Computed values

Task: estimate the HSE06//r2SCAN+rVV10 result for the removal of one surface atom as GeF2(g) on Ge(100)-(2×1):H,OH (one OH and one H per dimer, every OH on the same side of the row) after substituting F for 3.1 OH per nm² (1.28 nm² cell) (remark: not checked against measurements; an upper bound).
Answer: energy required for removal at the least strongly held site found, any ligands being taken from the surface 3.61 eV

Q: What does HSE06//r2SCAN+rVV10 give for the removal of one surface atom as CF2(g) on diamond(111), with one H on each top C atom, after replacing 13.7 H per nm² by F (0.88 nm² cell) (remark: not checked against measurements; an upper bound)?
A: The energy required for removal at the least strongly held site found, any ligands being taken from the surface is 8.31 eV.

Q: What does RPBE//r2SCAN+rVV10 give for the removal of one surface atom as GaBr3(g) on initially bare (10$\bar{1}$0)-oriented GaN after a surface uptake of 9.1 × 10¹⁴ HBr/cm² (0.99 nm² cell) (remark: not checked against measurements; a rebuilt layer, which a real surface needn't reach; an upper bound)?
A: The energy required for removal at the least strongly held site found, any ligands being taken from the surface is -0.24 eV.

Q: What does HSE06//r2SCAN+rVV10 give for the removal of one surface atom as SiF(g) on F-for-OH exchanged Si(111) (7.8 per nm²) starting from one OH on every top Si (1.15 nm² cell) (remark: not checked against measurements; an upper bound)?
A: The energy required for removal at the least strongly held site found, any ligands being taken from the surface is 6.03 eV.

Q: What does r2SCAN+rVV10 give for the removal of one surface atom as MoBr4(g) on initially clean Mo(211) after adsorption of 8.3 Br atoms per nm² (0.97 nm² cell) (remark: not checked against measurements; an upper bound; r2SCAN+rVV10's magnetism here may be an artefact)?
A: The energy required for removal at the least strongly held site found, any ligands being taken from the surface is 8.56 eV.

Q: What does r2SCAN+rVV10 give for the removal of one surface atom as GaH(g) on H-covered GaAs(110) at a coverage of 3.0 H atoms/nm², starting from the clean surface (1.35 nm² cell) (remark: not checked against measurements; an upper bound)?
A: The energy required for removal at the least strongly held site found, any ligands being taken from the surface is 4.13 eV.

Task: estimate the RPBE//r2SCAN+rVV10 result for the removal of one surface atom as Si(g) on O/Si$_{0.5}$Ge$_{0.5}$(100)-p(2×2) (buckled dimers) at 9.8 O nm⁻², from the clean surface (1.23 nm² cell) (remark: not checked against measurements; a rebuilt layer, which a real surface needn't reach; an upper bound; one random arrangement of the alloy).
Answer: energy required for removal at the least strongly held site found, any ligands being taken from the surface 4.63 eV

Q: What does RPBE//r2SCAN+rVV10 give for the removal of one surface atom as RuF2(g) on initially bare Ru(10-10), after adsorbing 26.2 F per nm² (0.92 nm² cell) (remark: not checked against measurements; a rebuilt layer, which a real surface needn't reach; an upper bound; its electronic state is in doubt)?
A: The energy required for removal at the least strongly held site found, any ligands being taken from the surface is 2.78 eV.

Q: What does rev-vdW-DF2//r2SCAN+rVV10 give for the removal of one surface atom as SiI4(g) on 4H-SiC(000-1), with one H on each top C atom, after replacing 12.2 H per nm² by I (0.98 nm² cell) (remark: not checked against measurements; a rebuilt layer, which a real surface needn't reach; an upper bound; on the hexagonally stacked one of this polytype's two terraces)?
A: The energy required for removal at the least strongly held site found, any ligands being taken from the surface is 0.67 eV.

Q: What does HSE06//r2SCAN+rVV10 give for the removal of one surface atom as TiF4(g) on fluorinated TiO$_2$(anatase)(101), 5.2 terminal / 5.2 bridging F per nm², with 2.6 O per nm² replaced by 2 F each (1.16 nm² cell) (remark: not checked against measurements; a rebuilt layer, which a real surface needn't reach; an upper bound)?
A: The energy required for removal at the least strongly held site found, any ligands being taken from the surface is 0.79 eV.

Task: estimate the RPBE//r2SCAN+rVV10 result for the removal of one surface atom as Al(g) on initially clean Al(100) after adsorption of 18.9 S atoms per nm² (1.27 nm² cell) (remark: not checked against measurements; a rebuilt layer, which a real surface needn't reach; an upper bound).
Answer: energy required for removal at the least strongly held site found, any ligands being taken from the surface 4.49 eV

Q: What does RPBE//r2SCAN+rVV10 give for the removal of one surface atom as ZrF4(g) on rearranged configuration of clean monoclinic ZrO$_2$(001) after F-for-O substitution (8.4 O nm⁻², 2 F per O) (1.07 nm² cell) (remark: not checked against measurements; a rebuilt layer, which a real surface needn't reach; an upper bound)?
A: The energy required for removal at the least strongly held site found, any ligands being taken from the surface is 0.37 eV.

Q: What does r2SCAN+rVV10 give for the removal of one surface atom as RhCl(g) on initially clean Rh(111) after adsorption of 8.0 Cl atoms per nm² (0.75 nm² cell) (remark: not checked against measurements; an upper bound; r2SCAN+rVV10's magnetism here may be an artefact)?
A: The energy required for removal at the least strongly held site found, any ligands being taken from the surface is 5.93 eV.

Q: What does rev-vdW-DF2//r2SCAN+rVV10 give for the removal of one surface atom as NbI3(g) on initially clean Nb(110) after adsorption of 9.8 I atoms per nm² (0.92 nm² cell) (remark: not checked against measurements; a rebuilt layer, which a real surface needn't reach; an upper bound)?
A: The energy required for removal at the least strongly held site found, any ligands being taken from the surface is 3.15 eV.

Q: What does r2SCAN+rVV10 give for the removal of one surface atom as H2O(g) on surface formed by adsorbing HBr on bare rutile SnO$_2$(110) at an areal density of 2.3 nm⁻² (1.29 nm² cell) (remark: not checked against measurements; an upper bound; sensitive to the slab's thickness)?
A: The energy required for removal at the least strongly held site found, any ligands being taken from the surface is 3.82 eV.

Task: estimate the rev-vdW-DF2//r2SCAN+rVV10 result for the removal of one surface atom as SiF4(g) on restructured amorphous SiO$_2$ surface bearing free OH groups following uptake of 5.5 HF per nm² (1.45 nm² cell) (remark: not checked against measurements; a rebuilt layer, which a real surface needn't reach; an upper bound; one patch of a glass that a learned potential made).
Answer: energy required for removal at the least strongly held site found, any ligands being taken from the surface 1.35 eV